Computed values

crystal; space group; system; method; remark; result; lab value
Cd4SnSiO8; P2/m; -; SevenNet-l3i5 (machine-learned potential); -; "Voigt–Reuss–Hill shear modulus 45.34 GPa; Hill-averaged Young's modulus 123.4 GPa; highest Gamma-point phonon wavenumber of the calculated cell 737.3 cm⁻¹; polycrystalline Poisson's ratio ν (Hill average) 0.360; polycrystalline longitudinal sound velocity 5.460 km/s; polycrystalline shear wave velocity 2.551 km/s"; -
m-ZrO2 (010) surface; -; 10.5 Å slab; DFT (r2SCAN); -; electron affinity (EA) 1.27 eV; ZrO2 (phase not stated): electron affinity 2.5 eV
Rb2SnBr4Cl2; I4/mmm; -; HSE06@PBE; -; calculated band-gap energy 2.46 eV; -
HfZrS4; C2/m; sheet, 2 layers; PBE+D3(BJ); -; electron affinity (EA) 5.31 eV; -
LiSiNO; Pca21; (100) surface, 5.2 Å film; DFT-PBE; -; VBM depth below vacuum 5.83 eV; -
H4FeMnO4; P2/m; -; rVV10; not the ground state; max. atomic spin moment m_s 4.181 μB; -
FeCoB (110) surface; Fmmm; 3.6 Å slab; DFT-PBEsol; -; "density of states within about 0.2 eV of the Fermi energy 0.822 states/eV per atom; near-E_F spin polarization -44.32 %; max. atomic spin moment m_s 2.341 μB"; -
Hf8Zr4AlGa3; Fmm2; -; DFT (r2SCAN); -; atomic volume 20.6 Å³/atom; -
HgCd2S2Se (11-20) surface; P3m1; 8.4 Å slab; r2SCAN+D3(BJ); -; electron affinity (EA) 4.37 eV; -
GeSi2O6; C2; Ga incorporated on the Si sublattice, Ga doping level: 12.5%; DFT (r2SCAN); -; "total spin magnetic moment of the cell 1 μB; max. atomic spin moment m_s 0.194 μB"; -
Mn2GaAl; Pmmm; (110) surface, 6.5 Å film; PW91; -; magnetization M 1.43 μ_B/atom; -
1T-PtTe2; -; Br incorporated on the Te sublattice, 1 of 18 replaced; PET-OMAD-S (machine-learned potential); -; energy of substitution 0.31 eV; -